DFT results

Crystal & Space group & System & Functional & Result \\
\hline
zircon-type ScPO$_4$ & - & - & TASK & calculated difference between the minimum direct gap and the fundamental gap with the TASK functional 0.19 eV \\
Zr$_5$HgC$_4$ (0001) & #164 & slab: large & DFT (r2SCAN) & E$_{ad}$ of H using r²SCAN 0.06 eV; ΔE_OH* (r2SCAN) -0.07 eV; E$_{ads}$(H) − E$_{ads}$(OH) (r²SCAN) 0.13 eV \\